| compound | space group | functional | remark | energy of formation [eV per atom] |
|---|---|---|---|---|
| Ti2GaC | R3m | r2SCAN | - | -0.9 |
| ordered Pb2Hg0.5Zn0.5Te3 | No. 156 | r2SCAN | - | -0.3 |
| ordered YInSe1.5S1.5 | No. 1 | r2SCAN+D3(BJ) | doubtful: it includes the strain energy of another functional's geometry | -1.5 |
| SrZnO2 | Pnma | LDA | doubtful: it includes the strain energy of another functional's geometry | -2.4 |